Computed values

Calculations on NaCu7Ti2Se8 in F-43m with HSE yield an E_form of -0.7 eV per atom.